DFT results

[r²SCAN] regular In-O bond near the amorphous Al₂O₃/bixbyite In₂O₃(001) interface, 0.3 Å into the amorphous Al2O3 from interface 1, total charge 0, reaction: In-O + H2 → In-H + H-O (remark: one path at one site in one model; the bonds that change differ from those named; the products have a lower arrangement; not checked against measurements): E_FS relative to neutral site + H₂(g) = 0.63 eV